DFT results

MgLi2SiTe4 [I-42m], +1% uniaxial strain along [100]
functional: r²SCAN
energy relative to the unstrained cell: 0.220 meV/atom
uniaxial stress, positive in tension: 0.234 GPa

awaruite (Ni3Fe), -3% [110] uniaxial strain, lateral dimensions fixed
functional: PBEsol+DMFT
computed band gap: 0.00 eV